{"formula": "C11H8IN3O2", "sg": "P-1, #2", "xc": "r²SCAN+rVV10", "minimum hydrogen–nitrogen bond distance d_min [Å]": 1.02, "minimum hydrogen–oxygen bond distance d_min [Å]": 1.03, "minimum carbon–hydrogen bond distance d_min [Å]": 1.08, "minimum carbon–nitrogen bond distance d_min [Å]": 1.16, "minimum carbon–oxygen bond distance d_min [Å]": 1.23, "d_NN(C–C) [Å]": 1.38}